{"compound": "a-InGaZnO4", "system": "In atom (with a share of the trapped electrons; neighbours O at 2.32, 2.37 and 2.51 Å; nearest metal Zn at 3.05 Å; 3.56 Å from the defect) at interstitial H (charge -1; as a hydroxyl; nearest metals Ga at 2.4 Å, In at 2.6 Å, Ga at 2.7 Å, Zn at 2.8 Å and In at 3.3 Å)", "method": "HSE06 on r2SCAN geometries", "remark": "such values missed their lab check, which had only other elements; a learned potential made the glass; it may ionize in a larger cell; metals trap two of the electrons, and in HSE06 such forms are almost never as stable as charge +1", "quadrupole coupling C_Q of ¹¹⁵In [MHz]": 236, "field-gradient asymmetry η": 0.81}